| compound | symmetry | method | formation energy [eV per atom] |
|---|---|---|---|
| Zr2Ir2SnAl | P-6m2 | PBEsol | -0.72 |
| Cr₂NiGe | P4/mmm, tetragonal | LDA | -0.05 |
| Zr₄MoN₄ | I4/m, tetragonal | PBEsol | -1.63 |
| Co₂Ru₂GeSi | P4mm, tetragonal | SevenNet-l3i5 (machine-learned potential) | -0.11 |